InGeTe₂ (No. 166)
functional: HISS
density of electronic states g(E) within roughly 0.2 eV on either side of the Fermi level: 0.331 states/eV per atom
average Fermi velocity: 8.903 10⁵ m/s

ZrGaSe (No. 129)
functional: HSE06 hybrid DFT
density of electronic states g(E) within roughly 0.2 eV on either side of the Fermi level: 0.304 states/eV per atom

TiPt₄Al (No. 65), on the lattice of TiCu4Al
functional: optB86b-vdW
density of electronic states g(E) within roughly 0.2 eV on either side of the Fermi level: 0.585 states/eV per atom

Ba₃InO (No. 221)
functional: r2SCAN meta-GGA
density of electronic states g(E) within roughly 0.2 eV on either side of the Fermi level: 0.940 states/eV per atom
isotropic shear modulus μ (Hill approximation): 15.88 GPa
E_Hill: 41.40 GPa
C11: 51.86 GPa
C12: 26.75 GPa
C44: 18.58 GPa

Cu3Au-type NbIr₃, +1% uniaxial strain along [110]
functional: OFR2
density of electronic states g(E) within roughly 0.2 eV on either side of the Fermi level: 0.384 states/eV per atom
average Fermi velocity: 6.202 10⁵ m/s
ΔE vs. the undeformed cell: 2.406 meV/atom
uniaxial stress (tension positive): 5.380 GPa

V₄CoZn (No. 123)
functional: rSCAN
density of electronic states g(E) within roughly 0.2 eV on either side of the Fermi level: 1.088 states/eV per atom

SrAu₂Si₂ (No. 139)
functional: WC
density of electronic states g(E) within roughly 0.2 eV on either side of the Fermi level: 0.310 states/eV per atom

MoCu₂ (No. 227)
functional: WC
density of electronic states g(E) within roughly 0.2 eV on either side of the Fermi level: 0.864 states/eV per atom

Sn₂AsTe (No. 166)
functional: optB86b-vdW
density of electronic states g(E) within roughly 0.2 eV on either side of the Fermi level: 0.587 states/eV per atom

Sn2Si3C4Ge (R3m), at 4.5 GPa
functional: r2SCAN meta-GGA
density of electronic states g(E) within roughly 0.2 eV on either side of the Fermi level: 0.098 states/eV per atom

ZnLa₂N₂ (No. 139)
functional: r²SCAN+D3(BJ)
density of electronic states g(E) within roughly 0.2 eV on either side of the Fermi level: 0.337 states/eV per atom

InGaAsSb (No. 156)
functional: r2SCAN meta-GGA
density of electronic states g(E) within roughly 0.2 eV on either side of the Fermi level: 0.074 states/eV per atom

InGaNAs (No. 6)
functional: PBEsol+D3(BJ)
density of electronic states g(E) within roughly 0.2 eV on either side of the Fermi level: 0.182 states/eV per atom

Hf2ZrTaN4 (P3m1)
functional: WC
density of electronic states g(E) within roughly 0.2 eV on either side of the Fermi level: 0.344 states/eV per atom

ReIr5 (Cmmm)
functional: HSE06 hybrid DFT
density of electronic states g(E) within roughly 0.2 eV on either side of the Fermi level: 0.571 states/eV per atom
isotropic shear modulus μ (Hill approximation): 254.8 GPa
E_Hill: 629.7 GPa
ν (Hill average): 0.236
speed of sound (longitudinal, polycrystalline): 5.711 km s⁻¹
v_t (polycrystal): 3.358 km s⁻¹

YPd₂Sn (No. 225)
functional: HSE06 hybrid DFT
density of electronic states g(E) within roughly 0.2 eV on either side of the Fermi level: 0.402 states/eV per atom
average Fermi velocity: 6.443 10⁵ m/s

Ti₂NbGa (No. 225)
functional: rMS-RPBEl
density of electronic states g(E) within roughly 0.2 eV on either side of the Fermi level: 0.791 states/eV per atom
average Fermi velocity: 3.905 10⁵ m/s

BaPdSiGe₂ (No. 107), +2% biaxial strain in the (100) plane
functional: DFT-LDA
density of electronic states g(E) within roughly 0.2 eV on either side of the Fermi level: 0.364 states/eV per atom
ΔE vs. the undeformed cell: 6.789 meV/atom
average in-plane normal stress (+ tensile, − compressive): 2.640 GPa

Mo₆RuAg (No. 200)
functional: optB86b-vdW
density of electronic states g(E) within roughly 0.2 eV on either side of the Fermi level: 1.224 states/eV per atom

ZrTiTe4 (P2/m), +1.2% biaxial strain in the (100) plane
functional: HSE06+D3(BJ)
density of electronic states g(E) within roughly 0.2 eV on either side of the Fermi level: 0.246 states/eV per atom
ΔE vs. the undeformed cell: 2.751 meV/atom
average in-plane normal stress (+ tensile, − compressive): 1.337 GPa

TiFeNiAl (F-43m), +4.5% biaxial strain in the (001) plane
functional: r2SCAN meta-GGA
density of electronic states g(E) within roughly 0.2 eV on either side of the Fermi level: 0.402 states/eV per atom
average Fermi velocity: 3.273 10⁵ m/s
degree of spin polarisation around E_F: 71.35 %
maximum local spin moment: 1.335 Bohr magnetons
ΔE vs. the undeformed cell: 42.54 meV/atom
average in-plane normal stress (+ tensile, − compressive): 11.51 GPa

In₄O₅Te (No. 12)
functional: DFT (PBEsol)
density of electronic states g(E) within roughly 0.2 eV on either side of the Fermi level: 0.084 states/eV per atom

Ti₄AuSnC₂ (No. 187), on the lattice of V4AuSnC2
functional: r²SCAN+SOC
density of electronic states g(E) within roughly 0.2 eV on either side of the Fermi level: 0.548 states/eV per atom

Zr₄PdAu (No. 123)
functional: r²SCAN+D3(BJ)
density of electronic states g(E) within roughly 0.2 eV on either side of the Fermi level: 0.516 states/eV per atom